Simulation summary

Crystal, Space group, Case, Theory, Remark, Mean outward shift of the defect site's first shell of neighbours [Å], Largest shift of a host atom [Å]
trigonal Sc3GaAl2N6, No. 164, "neutral scandium antisite on the gallium site (Sc_{Ga}), 48-atom cell", r2SCAN meta-GGA, -, 0.047, 0.060
tetragonal CrIr2Rh, No. 123, "neutral rhodium vacancy (V_{Rh}), 32-atom cell", r2SCAN meta-GGA, -, -0.033, 0.040
Y3AuAl3Si2, P31m, "neutral Au vacancy, 54-atom cell", r2SCAN meta-GGA, -, -0.137, 0.287
triclinic In6N2PAs3, No. 1, "neutral phosphorus antisite on the arsenic site (P_{As}) (site 2 of 3), 24-atom cell", r2SCAN meta-GGA, -, -0.049, 0.062
rhombohedral SnGe4Si9, No. 160, "neutral germanium antisite on the silicon site (Ge_{Si}) (site 8 of 9), 42-atom cell", r2SCAN meta-GGA, -, 0.038, 0.047
NaZr2AsTe2, R-3m, "neutral Na-on-Te antisite, 24-atom cell", r2SCAN meta-GGA, -, 0.218, 0.242
monoclinic BaZrSiO5, No. 15, "neutral barium antisite on the zirconium site (Ba_{Zr}), 32-atom cell", r2SCAN meta-GGA, -, 0.331, 1.204
monoclinic Na2Li2ZrO4, No. 12, "neutral lithium vacancy (V_{Li}), 27-atom cell", r2SCAN meta-GGA, -, 0.127, 0.164
MoTiTe4, P-6m2, "neutral Te-on-Ti antisite, 24-atom cell", r2SCAN+rVV10, -, 0.239, 0.356
trigonal Ba2Ag, No. 157, "neutral silver vacancy (V_{Ag}) (site 1 of 2), 27-atom cell", DFT (PBEsol), -, 0.007, 0.181
cubic Mn2FeGa, No. 225, "neutral gallium vacancy (V_{Ga}), 32-atom cell", DFT (PBEsol), -, -0.227, 0.227
trigonal La3RhAl3Ge2, No. 157, "neutral germanium antisite on the aluminum site (Ge_{Al}), 27-atom cell", r2SCAN meta-GGA, -, 0.157, 0.235
orthorhombic MgSc6Cu5, No. 65, "neutral copper vacancy (V_{Cu}) (site 3 of 3), 36-atom cell", r2SCAN meta-GGA, -, -0.037, 0.130
Fe6Co3PtNi2, Imm2, "neutral Co-on-Ni antisite (next to 4 Co and 8 Fe), 36-atom cell", DFT (PBEsol), -, 0.002, 0.014
monoclinic ordered In0.4Al0.6P0.8Sb0.2, No. 8, "neutral aluminum antisite on the phosphorus site (Al_{P}) (next to 1 Al and 3 In), 30-atom cell", r2SCAN meta-GGA, -, 0.100, 0.167
hexagonal CaAl2Si2, No. 194, "neutral calcium vacancy (V_{Ca}), 30-atom cell", r2SCAN meta-GGA, -, -0.036, 0.057
Zr2Pd3Te10, P-1, "neutral Te vacancy (site 5 of 5), 30-atom cell", rVV10, -, 0.143, 1.152
tetragonal NbCo9Al2, No. 123, "neutral niobium antisite on the aluminum site (Nb_{Al}), 48-atom cell", DFT (PBEsol), -, 0.047, 0.063
tetragonal NiCu2Si, No. 119, "neutral copper antisite on the nickel site (Cu_{Ni}), 32-atom cell", r2SCAN meta-GGA, -, 0.015, 0.059
triclinic FeGe3, No. 2, "neutral germanium vacancy (V_{Ge}) (site 3 of 3), 32-atom cell", r2SCAN meta-GGA, -, 0.139, 0.269
orthorhombic W2Mo2Ir3Pt, No. 25, "neutral iridium vacancy (V_{Ir}) (site 3 of 3), 32-atom cell", r2SCAN meta-GGA, -, -0.017, 0.044
Ti3Ta2Nb2N7, Cm, "neutral Ta vacancy (site 1 of 2), 42-atom cell", r2SCAN meta-GGA, -, 0.167, 0.206
rhombohedral Ge2Bi2STe4, No. 160, "neutral germanium vacancy (V_{Ge}) (next to 3 Te), 36-atom cell", r2SCAN+rVV10, -, 0.039, 0.529
rhombohedral Ti8CN4, No. 166, "neutral nitrogen vacancy (V_{N}) (site 1 of 2), 26-atom cell", r2SCAN meta-GGA, -, 0.036, 0.044
AuCu2Zn, P4/mmm, "neutral Cu-on-Zn antisite, 32-atom cell", r2SCAN meta-GGA, -, -0.015, 0.018
monoclinic ordered Hg0.125Zn0.875Se0.125Te0.875, No. 6, "neutral selenium antisite on the tellurium site (Se_{Te}) (site 7 of 7), 32-atom cell", r2SCAN meta-GGA, -, -0.116, 0.141
rhombohedral LaMn4Se8, No. 166, "neutral manganese vacancy (V_{Mn}) (site 2 of 2), 26-atom cell", DFT (PBEsol), -, 0.079, 0.168
monoclinic La3Ag5Zn6, No. 12, "neutral zinc vacancy (V_{Zn}) (6-fold site), 28-atom cell", r2SCAN meta-GGA, -, 0.036, 0.343
MnPd14Ag, P4/mmm, "neutral Pd vacancy (site 1 of 5), 32-atom cell", r2SCAN meta-GGA, -, -0.042, 0.050
tetragonal PtNi2Ga, No. 119, "neutral nickel vacancy (V_{Ni}) (site 1 of 2), 32-atom cell", r2SCAN meta-GGA, -, -0.019, 0.041
hexagonal La4MnOS6, No. 186, "neutral sulfur vacancy (V_{S}) (3-fold site), 24-atom cell", r2SCAN meta-GGA, not the ground state, 0.007, 0.132
MoNi3, P63/mmc, "neutral Mo vacancy, 24-atom cell", r2SCAN meta-GGA, -, -0.006, 0.045